A-lanthanum(III) oxide, v_La-Si_La pair, charge -1, spin 1/2, about C1 symmetry, nucleus: La with 7 O at 2.36 to 2.88 Å, 4.56 Å from the atom with the most spin | PBEsol on HSE06 geometries (remark: this charge is never the stable one; the isotropic part lacks core polarization) | isotropic ¹³⁹La hyperfine coupling a 19.0 MHz | axial ¹³⁹La hyperfine coupling b (A∥ = a + 2b) 9.35 MHz